{"formula": "Ge-doped AlN (P63mc, 2.78% of Al sites substituted, 1.3×10²¹ cm⁻³)", "case": "periodic charge-neutral doping, pristine r2SCAN lattice constants, SOC not included", "xc": "TASK on r²SCAN geometries", "remark": "not checked against measurements", "mean energy of the majority-spin Ge p level in the conduction band (above the valence band edge) [eV]": 6.42, "bottom of the majority-spin Ge p level in the conduction band (above the valence band edge) [eV]": 6.18, "top of the majority-spin Ge p level in the conduction band (above the valence band edge) [eV]": 7.02, "filling of the majority-spin Ge p level in the conduction band [%]": 0.0, "share on Ge of the majority-spin Ge p level in the conduction band [%]": 33}